First-principles data

According to r2SCAN+rVV10, the interface between Au(111) and YF3(010) has a spacing of 2.77 Å.
According to r2SCAN+rVV10 with HSE06 band edges, P63/mmc Ti(0001) on F-43m CdSe(110) (remark: this method failed a lab check: a barrier's change between two metals on one substrate) has an electron barrier of -0.391 eV and a hole barrier of 1.78 eV.
At the r2SCAN+rVV10 with HSE06 band edges level, the δ-ZnCl2(010)/tetragonal CuGaS2(110) heterointerface shows a valence offset (film less substrate) of -2.67 eV and a conduction offset (film less substrate) of 0.712 eV.
According to r2SCAN+rVV10 with HSE06 band edges, the interface between Hf(0001) and Hf-terminated SrHfO3(010) has an electron barrier of 1.57 eV.
At the r2SCAN+rVV10 level, bilayer CuC2S2O6F6 shows a work of separation of 0.170 J/m², a shear stiffness of 12.3 GPa/nm and a gap between the layers' outermost nuclei of 2.38 Å.
According to r2SCAN with HSE06 band edges, CaSb/SiO2 (remark: a learned potential made the glass; doubtful) has a hole barrier of 5.86 eV.
According to r2SCAN+rVV10, R-3c LaCuO3(01-12) on Pm-3m YbHg(110) has a work of separation of 5.90 J/m², a shortest distance across of 2.09 Å and a contact potential of 2.75 eV.
According to r2SCAN+rVV10, the orthorhombic LaRh(010)/tetragonal SnO2(110) interface (remark: this method failed a lab check: work of separation) has a work of separation of 2.28 J/m².
According to HSE06+SOC, the AlxGa1−xSb (x = 0.0625)/InxAl1−xAs (x = 0.0625) heterojunction grown on In0.5625Ga0.4375As(110) has an electron barrier from the first layer into the second of 0.0715 eV, a hole barrier from the first layer into the second of 1.26 eV, a theoretical first layer's gap of 0.444 eV and a theoretical second layer's gap of 1.78 eV.
According to r2SCAN+rVV10 with HSE06 band edges, TiN(001) on In2O3(0001) (corundum structure) has an electron barrier of -1.37 eV.
According to r2SCAN+rVV10, orthorhombic Ga1 N4 Ta1 Zn2 (#31) (partner: Ag(001)) has a work of adhesion to Ag(001) by r2SCAN+rVV10 of 1.24 J/m², a wetting ratio with Ag(001) by r2SCAN+rVV10 of 0.48 and an energy of the interface with Ag(001) by r2SCAN+rVV10 of 1.30 J/m².
According to r2SCAN+rVV10, the delafossite PtCoO2(0001)/body-centered tetragonal In(110) interface, fit 3 has a work of separation of 4.25 J/m², a shortest distance across of 2.58 Å and a contact potential of 1.26 eV.
At the r2SCAN+rVV10 level, the hexagonal Mn5Ge3(0001)/trigonal SnS2(0001) interface (remark: this method failed a lab check: work of separation) shows a work of separation of 1.65 J/m².
At the r2SCAN+rVV10 with HSE06 band edges level, Os(0001) on LiTaO3(10−10) (lithium niobate structure) shows an electron barrier of 1.64 eV.
At the r2SCAN+rVV10 level, the A15 Nb3Te(110)/orthorhombic CaTiO3(100) interface shows a shortest distance across of 2.01 Å and an interface dipole of -0.332 eV.
According to r2SCAN+rVV10, P63/mmc Ti(0001) on F-43m CuI(111)A, fit 2 has a shortest distance across of 2.43 Å and an interface dipole of 1.34 eV.